First-principles data

Mo1 W5 (space group C2/m, no. 12), (1 1 0) surface plane, t_film = 9.0 Å
functional: DFT-r2SCAN
average distance from each atom to its closest neighbor: 2.632 Å
geometric slab thickness excluding atomic radii: 7.595 Å
shortest interatomic contact: 2.564 Å

Rb2MgCdF6 (space group Fm-3m), (110) surface, 9.0 Å film
functional: DFT-HSE06
average distance from each atom to its closest neighbor: 2.145 Å
geometric slab thickness excluding atomic radii: 8.571 Å
shortest interatomic contact: 1.866 Å

Mo1 S2 Ta1 Te2 (space group Pm, no. 6), nanosheet, 1-layer slab
functional: r²SCAN+rVV10
average distance from each atom to its closest neighbor: 2.529 Å
distance between the outermost atomic planes: 3.350 Å
a-axis length: 3.448 Å
length of lattice vector b: 5.978 Å

ordered In0.5Ga0.5P0.25Sb0.75 (space group P3m1, no. 156), (11-20) surface plane, t_film = 8.7 Å
functional: DFT-r2SCAN
average distance from each atom to its closest neighbor: 2.572 Å
geometric slab thickness excluding atomic radii: 7.593 Å
shortest interatomic contact: 2.287 Å

K2Na2ThO4 (space group C2/m), (001) surface, 14.2 Å film
functional: DFT-HSE06
average distance from each atom to its closest neighbor: 2.378 Å
geometric slab thickness excluding atomic radii: 12.49 Å
shortest interatomic contact: 2.207 Å

N2 V3 (space group R-3c, no. 167), (0001) surface plane, t_film = 7.1 Å
functional: DFT-r2SCAN
average distance from each atom to its closest neighbor: 1.897 Å
geometric slab thickness excluding atomic radii: 6.448 Å
shortest interatomic contact: 1.846 Å

Al2 Co3 Mn1 (space group P4/mmm, no. 123), (1 0 1) surface plane, t_film = 10.7 Å
functional: DFT-PBEsol
average distance from each atom to its closest neighbor: 2.408 Å
geometric slab thickness excluding atomic radii: 9.687 Å
shortest interatomic contact: 2.378 Å

In2AlPAs2 (space group P-3m1), (10-10) surface, 6.7 Å film
functional: DFT-r2SCAN
average distance from each atom to its closest neighbor: 2.598 Å
geometric slab thickness excluding atomic radii: 6.904 Å
shortest interatomic contact: 2.511 Å

Cd1 S2 Sn1 (space group P6_3mc, no. 186), (10-10) surface plane, t_film = 14.1 Å
functional: DFT-HSE06
average distance from each atom to its closest neighbor: 2.572 Å
geometric slab thickness excluding atomic radii: 14.97 Å
shortest interatomic contact: 2.429 Å

LaZr8 (space group I4/mmm), (001) surface, 9.0 Å film
functional: DFT-r2SCAN
average distance from each atom to its closest neighbor: 3.049 Å
geometric slab thickness excluding atomic radii: 7.734 Å
shortest interatomic contact: 2.993 Å

F1 Se1 Zn1 (space group C2, no. 5), (1 0 0) surface plane, t_film = 6.8 Å
functional: DFT-HSE06
average distance from each atom to its closest neighbor: 2.070 Å
geometric slab thickness excluding atomic radii: 3.873 Å
shortest interatomic contact: 1.914 Å

WPd3, (100) film, about 9 Å thick ({0001} on the underlying hexagonal axes), with Pt for the outermost Pd
functional: DFT-PBEsol
average distance from each atom to its closest neighbor: 2.646 Å
distance between the outermost atomic planes: 6.824 Å
distance from a substituted site to the nearest host atom in the film: 2.641 Å